First-principles data

## Ruddlesden-Popper Ba2ZrO4, +2% [100] uniaxial strain
DFT (r2SCAN) results
calculated lowest direct bandgap: 3.677 eV

## In2GaAlAs4 [R3m, no. 160]
DFT (r2SCAN) results
remark: without LO-TO splitting
ω_max(Γ): 364 1/cm